Computed values

formula; space group; system; theory; remark; result
α-cristobalite SiO2(101) with 4.9 F per nm², then modified (added HF: 3.7 per nm²); -; recoil ejection of SiF2(OH) from the surface, kick along the outward normal to the group SiF2(OH) as a whole, which has 1 Si-O bond to the surface and whose Si lies 1.03 Å below the highest atom, 1.63 nm² cell at 0 K; RPBE on r2SCAN geometries; not checked against measurements; frozen-atom removal energy (to take neutral SiF2(OH) far away with every atom frozen) 5.75 eV
ordered Hf0.5Zr0.5O2; #7; (Mg(Hf) + Vac(O)) complex, ordered alloy, lowest-energy configuration for each charge state; DD-r2SCAN; "a doubtful electronic state; its two charges lie on unlike sites or axes; not checked against measurements"; "transition level above valence band (-1/-2) 4.95 eV; pressure coefficient of the transition level's height above the valence band (-1/-2) -9 meV/GPa; pressure coefficient of the transition level's depth below the conduction band (-1/-2) 22 meV/GPa"
amorphous In2O3; -; O atom (bonded to 3 In at 2.06 to 2.22 Å), non-defective cell, melt-quench realization 7; LAK on r2SCAN geometries; "such values missed their lab check; a learned potential made the glass"; quadrupole coupling C_Q of ¹⁷O -1.28 MHz
monoclinic ZrO2; P21/c; La on Zr's site next to Nb on Zr's site, charge +1, spin 1/2, about C1 symmetry, nucleus: La with 7 O at 2.31 to 2.43 Å, part of the defect, 4.39 Å from the atom with the most spin; DD-PBE0 on HSE06 geometries; "a lower, rearranged state exists; the isotropic part lacks core polarization"; "isotropic ¹³⁹La hyperfine coupling a 115 MHz; axial ¹³⁹La hyperfine coupling b (A∥ = a + 2b) 37.6 MHz"
zincite (ZnO); -; technetium on the zinc site, in its lowest form at each charge; HSEsol; "the spin is unsure; not checked against measurements"; "lowest principal value of the elastic dipole (positive if it expands the crystal) (charge +2, Fermi level at the valence band top) 6.2 eV; middle principal value of the elastic dipole (positive if it expands the crystal) (charge +2, Fermi level at the valence band top) 11.9 eV; highest principal value of the elastic dipole (positive if it expands the crystal) (charge +2, Fermi level at the valence band top) 12.7 eV"
Ag on Zr's site in amorphous Zr41Si11N48; -; mean over sites; RPBE on r2SCAN geometries; "not checked against measurements; a learned potential made the glass"; substitution energy (against bulk Ag and bulk Zr) 3.61 eV
N2 O1 Si2; #36; (Al(Si) + Al(Si)) complex, charge +1, spin 3/2, about C1 symmetry, nucleus: O with 2 Si at 1.61 to 1.65 Å, 4.16 Å from the atom with the most spin; PBEsol on HSE06 geometries; not a gapped ground state in this method; "isotropic ¹⁷O hyperfine coupling a -2.24 MHz; axial ¹⁷O hyperfine coupling b (A∥ = a + 2b) -1.83 MHz; quadrupole coupling eQVzz/h of ¹⁷O -4.58 MHz; net spin on the atom (in its Voronoi cell) 0.032 electrons"
β-Si3N4(0001) with 6.0 NH2 and 6.0 NH per nm², after adsorbing 5.3 HF per nm²; -; removal of one surface atom as SiF4(g), 1.50 nm² cell; HSE06//r2SCAN+rVV10; "not checked against measurements; an upper bound"; removal energy (at the easiest site found, with any ligands taken from the surface) 6.42 eV
amorphous mixed oxide of indium, gallium and zinc in the atomic proportions 1:1:2; -; "O atom (bonded to 1 In, 1 Ga and 1 Zn; 2.73 Å from the defect) at an O vacancy (charge 0; the missing O was bonded to 1 Ga and 3 Zn; nearest metals Ga at 1.4 Å, Zn at 1.7 Å, Zn at 1.7 Å, Zn at 2.3 Å and Zn at 3.3 Å)"; HSE06 on r2SCAN geometries; "such values missed their lab check; a learned potential made the glass"; quadrupole coupling C_Q of ¹⁷O 4.56 MHz
β-Ga2O3; C2/m; Ge on Ga's site next to Mg on Ga's site, charge +1, spin 1/2, on the Ga site with 4 O at a mean 1.84 Å and the Ga site with 6 O at a mean 2.00 Å, about C1 symmetry, nucleus: Ga with 4 O at 1.82 to 1.91 Å, 3.25 Å from the atom with the most spin; DD-PBE0 on HSE06 geometries; the sign means little, as η is near 1; quadrupole coupling eQVzz/h of ⁶⁹Ga 25.7 MHz
GaN(10-10), with one NH2 on each top Ga and one H on each top N; -; "band of the scissor of NH2 bonded to Ga and Hf (mixed with the scissor of NH2 bonded to Ga; one mode per cell) at the reacting site after the step N-H* + HfCl4 → N-HfCl3* + HCl, 1.0 nm² cell"; GGA-PBEsol; the product may have lower forms; harmonic wavenumber 1474 cm-1
Ga1 P1; #216; Zn_Ga at the Ga core of the 30° Shockley partial dislocation, Burgers vector 1/6⟨112⟩, line along ⟨110⟩, glide plane (111), core structure: glide set, with its core atoms paired along the line, one defect per 15.4 Å of line; HSE06 on r2SCAN geometries; not checked against measurements; "most stable charge state (at the core, Fermi level at mid-gap) 1 e; most stable charge state (in the bulk, Fermi level at mid-gap) -1 e"
amorphous In-Zn oxide (In:Zn = 2:1); -; "15 non-hydroxyl O atoms (those within 4 Å of the defect) at an O vacancy holding two H (charge +2; as one H on metal and a hydroxyl; the missing O was bonded to 3 In and 1 Zn; nearest metals In at 2.1 Å, In at 2.1 Å, In at 2.6 Å, Zn at 2.9 Å and In at 3.2 Å)"; r²SCAN; "not checked against measurements; a learned potential made the glass; without the cell's charged background, about 0.2 eV higher per unit of positive charge"; mean initial-state O 1s binding-energy shift (relative to the same atoms without the defect) 0.19 eV
SiH2I2* dissociation to SiHI2* + H* over I-precovered (5.9 nm⁻²), Si-terminated C54-TiSi2(111); -; surface cell area 1.36 nm²; harmonic transition-state theory on RPBE//rev-vdW-DF2; "the layer has a lower arrangement that the search missed; the surface itself rearranges; only an estimate, as no saddle converged; the reactant is unbound in this method, so this means little"; "log10 of the forward rate constant in s⁻¹ (200 °C) -7.2; log10 of the forward rate constant in s⁻¹ (300 °C) -3.9; log10 of the forward rate constant in s⁻¹ (400 °C) -1.5"
S GB diffusion in bcc Mo (along the Σ3(112)[1-10] STGB); -; -; GGA-PBEsol; the same calculation in r2SCAN missed its lab check; segregation energy from its most stable site in bulk Mo (negative if bound) -0.53 eV
Ti; #194; unsupported Ø 0.79 nm nanowire with [0001] axial orientation, made, periodic cell containing 13 atoms; RPBE on rescaled r2SCAN geometries; "this method missed its lab check on elements' work functions; partly reconstructed from the ideal cut"; work function 3.27 eV
near-interface oxygen vacancy in a-HfO2/a-SiO2; -; 1.5 Å into the a-SiO2 from interface 1; HISS; "one site in one model; a metastable level in HSE06; the same calculation in HSE06 missed its lab check"; "transition level above valence band of amorphous HfO2 (+2/+1) 4.47 eV; transition level above valence band of amorphous HfO2 (+1/0) 3.58 eV"
non-crystalline In-Ga oxide of metal composition In:Ga = 1:5; -; "O atom (bonded to 1 In and 2 Ga; 3.69 Å from the defect) at an O vacancy holding two H (charge +2; as one H on metal and a hydroxyl; the missing O was bonded to 3 Ga; nearest metals Ga at 1.9 Å, Ga at 1.9 Å, Ga at 3.1 Å, Ga at 3.8 Å and Ga at 3.9 Å)"; HSE06 on r2SCAN geometries; "such values missed their lab check; a learned potential made the glass"; quadrupole coupling C_Q of ¹⁷O 6.58 MHz
P6_3mc AlN with a substitutional Ge_Al concentration of 6.7×10²⁰ cm⁻³ (1.39% of Al sites); -; periodic dopants in charge state q = 0, undoped lattice parameters from r2SCAN, w/o SOC; r²SCAN; not checked against measurements; "computed mean energy of the majority-spin impurity band in the gap (above the valence band edge) 3.87 eV; computed bottom of the majority-spin impurity band in the gap (above the valence band edge) 3.76 eV; computed top of the majority-spin impurity band in the gap (above the valence band edge) 3.90 eV; filling of the majority-spin impurity band in the gap 100 %; share on Ge of the majority-spin impurity band in the gap 34 %; share on Ge's neighbors of the majority-spin impurity band in the gap 50 %"
N1 Zr1; #225; [111] tensile deformation with full transverse and shear relaxation; r²SCAN; past the first instability in r2SCAN; strain energy (at 50% tensile strain) 2210.3 meV/atom
α-Al2O3; R-3c; Se on O's site, charge +4, Se relaxed off the site, like an interstitial beside a vacancy; r²SCAN; -; "distance from Se to Al (the 2nd nearest Al among the neighbors of Se and of its starting site) 2.84 Å; stretching force constant between Se and Al (the 2nd nearest Al among the neighbors of Se and of its starting site) 2.3 eV/Å²; distance from Se to Al (the 3rd nearest Al among the neighbors of Se and of its starting site) 2.93 Å; stretching force constant between Se and Al (the 3rd nearest Al among the neighbors of Se and of its starting site) 1.3 eV/Å²; distance from Se to Al (the 4th nearest Al among the neighbors of Se and of its starting site) 3.10 Å; stretching force constant between Se and Al (the 4th nearest Al among the neighbors of Se and of its starting site) 0.4 eV/Å²"
non-crystalline Ga-Zn oxide of metal composition Ga:Zn = 1:2; -; "Zn atom (bonded to 3 O and 1 H; to 4 O without the defect; 1.69 Å from the defect) at an O vacancy holding two H (charge +2; as one H on metal and a hydroxyl; the missing O was bonded to 4 Zn; nearest metals Zn at 1.8 Å, Zn at 1.9 Å, Zn at 2.1 Å, Zn at 2.4 Å and Zn at 3.4 Å)"; r²SCAN; "not checked against measurements; a learned potential made the glass; without the cell's charged background, about 0.2 eV higher per unit of positive charge; with the core hole its sign may differ"; "initial-state Zn 1s binding-energy shift (relative to its element's mean in the defect-free film) 0.49 eV; initial-state Zn 1s binding-energy shift (relative to the same atom without the defect) 0.58 eV"
reaction Mo((CH3)3CN)2(N(CH3)2)* → Mo((CH3)3CN)2* + N(CH3)2* on Mo/Si-terminated tetragonal MoSi2(110); -; -; rev-vdW-DF2; -; "Mo-N distance in the transition state (breaking bond) 2.97 Å; magnitude of the transition state's imaginary frequency (rigid slab) 141 cm-1; net Bader charge on the adsorbate in the transition state -1.18 e; zero-point correction to the forward barrier -0.05 eV"
amorphous Ga-Zn oxide (Ga:Zn = 1:5); -; "Zn atom (bonded to 4 O; 3.85 Å from the defect) at an O vacancy (charge 0; the missing O was bonded to 1 Ga and 2 Zn; nearest metals Ga at 1.5 Å, Zn at 1.5 Å, Zn at 1.8 Å, Ga at 3.1 Å and Zn at 3.2 Å)"; r²SCAN; "not checked against measurements; a learned potential made the glass; with the core hole its sign may differ"; "initial-state Zn 1s binding-energy shift (relative to its element's mean in the defect-free film) 0.01 eV; initial-state Zn 1s binding-energy shift (relative to the same atom without the defect) 0.10 eV"
Hdmap adsorbed on Al-terminated Ni2Al3(10-11); -; Hdmap: 1-dimethylamino-2-propanol; r2SCAN+rVV10//rev-vdW-DF2; the same calculation in rev-vdW-DF2 missed its lab check; "adsorption energy (negative if bound) -1.48 eV; formation energy (against CH4(g), H2O(g), NH3(g) and H2(g)) 3.60 eV"
dimerized Ge(100) slab (2×1 reconstruction, one terminal H per dimer atom); -; "band of the scissor of CH2 bonded to C and N (mixed with the antisymmetric deformation of CH3 bonded to N; one mode per cell) at the reacting site after the step Ge-H* + Hf(NEtMe)4 → Ge-NEtMe* + HfH(NEtMe)3, cell area 1.3 nm²"; r2SCAN+rVV10; the product may have lower forms; share of the named motion in the band 54 %
Hf(CH3O)* + H* ⟶ Hf* + CH3OH* over the Si termination of HfSi(210) (axes b < c < a); -; -; optB88-vdW//rev-vdW-DF2; this method puts whole depositions too far uphill; reaction energy (each species adsorbed separately) 1.63 eV
the aqueous oxidation of the Si-H bond of SiH2(CH3)-H (a cluster model of hydrogen-rich SiC or SiCO) by H2O2; -; 3 further explicit waters, etchant at 1 mol/L, one-step oxidation; DLPNO-CCSD(T)/CBS//B3LYP-D4 plus ωB97M-V/SMD solvation; "this method missed its lab check; the change with temperature is unreliable"; log10 of the Eyring rate per bond in s⁻¹ (80 °C, 1 mol/L of etchant) -10.2
zinc-blende Si0.5Ge0.5; #216; Pt(Si) center, an ordered alloy, charge +1, spin 1/2, about C3v symmetry, nucleus: Ge with 3 Si at 2.39 to 2.40 Å and 1 Pt at 2.42 Å, 2.42 Å from the atom with the most spin; PBEsol on HSE06 geometries; "sensitive to the k-mesh; the isotropic part lacks core polarization"; "isotropic ⁷³Ge hyperfine coupling a -23.0 MHz; axial ⁷³Ge hyperfine coupling b (A∥ = a + 2b) -8.69 MHz"
Ca1 Si2; #166; (O(i) + Vac(Ca)) complex, in a hole beside the vacant site; RPBE + defect scattering theory; "not checked against measurements; probably only metastable against splitting into two defects"; residual resistivity in the dilute limit (averaged over directions) 64.1 μΩ cm per at.%
H interstitial in amorphous In-Mg-O (In:Mg = 5:1); -; simulation cell of 145 atoms, sample ID 2; HISS; "a learned potential made the glass; the activation energy is too high, to judge by measurements on In-Ga-Zn oxides"; long-range migration barrier from the deepest site (charge +1) 1.51 eV
Bi on Mo's site in amorphous Mo2C; -; mean over sites; RPBE on r2SCAN geometries; "not checked against measurements; a learned potential made the glass; some hops differ from the host atom's; sites were chosen for an easy hop of the host's atom"; binding energy to a neighbouring Mo vacancy (positive if they attract) 0.94 eV